Calculated properties

Compound; Symmetry; System; Theory; Remark; Result
potassium magnesium hydride (K2MgH4); I4/mmm, No. 139; calcium atom occupying a potassium lattice site, 1-in-18 doping, with +3.6% equibiaxial strain parallel to (001); DFT-PBEsol; -; "lattice constant a 4.135 Å; lattice constant c 13.14 Å; mean distance from the doped site to its 9 nearest neighbours 2.523 Å; change in volume per atom -0.242 %"
lanthanum iron aluminum oxide (La2FeAlO6); R-3, No. 148; neutral aluminum vacancy, supercell of 40 atoms; DFT-PBEsol; doubtful; net spin moment of the cell 17 μB
Sn3SSe3Te2; -; As substituting for Se (site 3 of 3) in a sheet, 16.7% As; PBEsol+D3(BJ); doubtful: the k-mesh, or the interpolation on it, may be too coarse; work function 5.56 eV
scandium gallium aluminum phosphide (ScGaAl2P4); Pm, No. 6; -; PBE0; -; computed band gap 2.99 eV